- BiPtTe [#198], (001) facet, 13.5 Å thin film: optB88-vdW work function φ 4.37 eV
- M-TaYO4 [#15], (010) facet, 5.5 Å thin film: revTPSS (remark: doubtful: it includes the strain energy of another functional's geometry) surface energy γ 1.42 J m-2
- GaIn3As4 [#160], mercury atom occupying a gallium lattice site (Hg_{Ga}), 1 out of 4: DFT (PBE) substitution energy E_sub 1.22 eV
- Cu2Ni [#139], (001) facet, 15.8 Å thin film: DFT (PBEsol) surface energy γ 1.82 J m-2
- TiHfO4 [#119], (100) facet, 7.8 Å thin film: DFT (PBEsol) ionization potential 6.91 eV
- SnSi2N4 [#6]: r2SCAN meta-GGA static dielectric constant 10.1
- diamond cubic Si [Fd-3m], (001) surface, 9.5 Å film, hydrogen-capped: DFT (PBEsol) ionization potential 5.05 eV
- W2NbCN2 [#187]: DFT (PBE) density of states within about 0.4 eV of the Fermi energy 0.265 states/eV per atom
- InI [#63], (100) facet, 4.7 Å thin film: DFT (PBEsol) computed lowest direct bandgap 1.656 eV
- B1 ScN, (001) facet, 20.3 Å thin film: DFT-LDA work function φ 3.87 eV
- Tl2O [#166]: rev-vdW-DF2 (remark: doubtful) harmonic mean of the directional hole effective masses 0.460 m₀
- Zn3MgSi4O12 [#5]: DFT (PBEsol) average high-frequency dielectric constant 3.164, long-wavelength refractive index n∞ averaged over polarisation directions 1.779